Simulation summary

C5H9N2O8Tb (space group C222_1, no. 20); r²SCAN+rVV10 shifted to the HSE06 gap (remark: 4f levels left out); direct absorption onset at α = 1 μm⁻¹ 6.44 eV; calculated absorption onset energy minus bandgap 0.07 eV; direct absorption onset at α = 10 μm⁻¹ 6.77 eV; absorption coefficient at 589 nm from direct transitions 0.00 per μm; ideal PCE at 0.5 μm absorber thickness (direct transitions only) 0.0 %